Compound  Functional  Remark  Breaking N–N bond length in the transition state [Å]  Magnitude of the TS imaginary frequency with the slab atoms held fixed [cm^-1]  Bader charge on the adsorbate in the transition state (net) [e]  E_ZPE(TS) − E_ZPE(IS) [eV]
the reaction N2H4* → 2 NH2* on Mo(111)  rev-vdW-DF2  -  1.74  596  -0.25  -0.09
Cu(111): N₂* → 2 N*  rev-vdW-DF2  -  2.00  394  -1.43  -0.03
splitting of an adsorbed N₂H₄ molecule into 2 NH₂ adspecies on Hf/N-terminated HfN(100)  rev-vdW-DF2  the program warned about an electronic state  1.69  689  -0.31  -0.10
splitting of an adsorbed N₂H₄ molecule into 2 NH₂ adspecies on N/Ti-terminated TiN(100)  rev-vdW-DF2  -  1.79  546  -0.26  -0.11
N₂* dissociation into 2 N* on the Co/Si-terminated CoSi(100) surface  rev-vdW-DF2  -  1.87  412  -2.54  -0.06
splitting of an adsorbed N₂H₄ molecule into 2 NH₂ adspecies on Ru(101̄1)  rev-vdW-DF2  -  1.82  427  -0.07  -0.10